[r2SCAN+D3(BJ)] TaW3Se8 in Imm2, +1% uniaxial strain along [100]: density of states within about 0.4 eV of the Fermi level = 0.251 states/eV per atom, energy relative to the unstrained cell = 1.078 meV/atom, uniaxial stress, positive in tension = 1.757 GPa
[MACE-MPA-0 (machine-learned potential)] PbTi₂ZrO₆ in No. 225, under 8 GPa: volume = 11.7 Å³/atom